## zinc-blende SiC, Au substitutional on Si (Au_Si), 3C polytype, charge 0, spin 3/2, about Td symmetry, nucleus: Si with 4 C at 1.88 to 1.89 Å, 5.34 Å from the atom with the most spin, mean of 12 alike
PBEsol on HSE06 geometries results
remark: the isotropic part lacks core polarization
isotropic ²⁹Si hyperfine coupling a: 0.74 MHz
axial ²⁹Si hyperfine coupling b (A∥ = a + 2b): -0.10 MHz